Simulation summary

crystal	symmetry	system	theory	remark	shortest Pd–Pd bond length at peak stress among bonds present in the unstrained crystal [Å]	d_max(Pd–Pd) at peak stress over the neighbour pairs of the undeformed lattice [Å]
Pd	Fm-3m	in tension along [100], other stresses relaxed	r²SCAN	a lower, probably false magnetic state was set aside; past the first instability in r2SCAN	2.57	3.24